DFT results

Task: estimate the r2SCAN ΔSCF on r2SCAN+rVV10 geometries result for a Ru atom (in O2Ru; bonded to 2 O, and to 2 Si of the surface) of reacted RuO4 (split into O2Ru (on Si) and 2 × O (on Si)) on Si(100)-(2×1), with one F on each dimer atom (coverage 0.85 per nm²) (remark: its lab check passed, but had no case like this; its calibration, in a metal, may not carry over; other products may be lower; less sure, as electrons probably drifted into a level that the hole pulls down; less sure for a transition metal in a compound).
Answer: core-level Ru 3d5/2 binding energy (from the vacuum level of the adsorbate-free surface, calibrated to one measured line) 288.35 eV

Q: What does RPBE ΔSCF on r2SCAN+rVV10 geometries give for a surface Ru atom (bonded to O and 9 Ru, and to Si of the adsorbate; 1.1 Å below the adsorbate-free surface's top heavy atom) beside the adsorbed product of the step Si2Cl6 → SiCl3* + SiCl3* (SiCl3 = trichlorosilyl) on Ru(0001)-(2×2) with 0.25 ML of O in hcp sites (at a coverage of 0.99/nm²) (remark: its lab check passed, but had no case like this; the product may have lower forms)?
A: The core-level Ru 3d5/2 binding energy (from the Fermi level, calibrated to one measured line) is 280.02 eV and the core-level Ru 3d5/2 binding-energy shift (relative to the substrate's own line) is 0.03 eV.

Task: estimate the PBEsol ΔSCF on r2SCAN+rVV10 geometries result for a Ru atom (bonded to 10 C) of intact adsorbed Ru(EtCp)2 on hydroxylated (-111) face of monoclinic-phase ZrO2 bearing 4.5 bridging OH groups per square nanometer (at a coverage of 0.75/nm²) (remark: its lab check passed, but had no case like this; its calibration, in a metal, may not carry over; less sure for a transition metal in a compound).
Answer: core-level Ru 3d5/2 binding energy (from the vacuum level of the adsorbate-free surface, calibrated to one measured line) 284.92 eV

Task: estimate the HSE06 ΔSCF on r2SCAN+rVV10 geometries result for a Ru atom (in HO3Ru; bonded to 3 O, and to 2 Ge of the surface) of reacted RuO4 (split into GeHO3Ru (with GeH from the slab, on Ge) and O (on Ge)) on (2×1)-reconstructed Ge(100) surface with each dimer atom capped by one H (at a coverage of 0.78/nm²) (remark: its lab check passed, but had no case like this; its calibration, in a metal, may not carry over; other products may be lower; less sure, as electrons probably drifted into a level that the hole pulls down; less sure for a transition metal in a compound).
Answer: core-level Ru 3d5/2 binding energy (from the vacuum level of the adsorbate-free surface, calibrated to one measured line) 287.10 eV

Q: What does r2SCAN ΔSCF on r2SCAN+rVV10 geometries give for a surface Ru atom (bonded to 6 Al and 4 Ru, and to C and Co of the adsorbate; level with the adsorbate-free surface's top heavy atom) beside intact adsorbed dicobalt hexacarbonyl tert-butylacetylene on bare (110) face of RuAl (at a coverage of 1.00/nm²) (remark: its lab check passed, but had no case like this; partly dissociated, with a bond stretched by over 18%; its calibration, in a metal, may not carry over; at best metastable, as a reacted form is lower)?
A: The core-level Ru 3d5/2 binding energy (from the Fermi level, calibrated to one measured line) is 278.96 eV.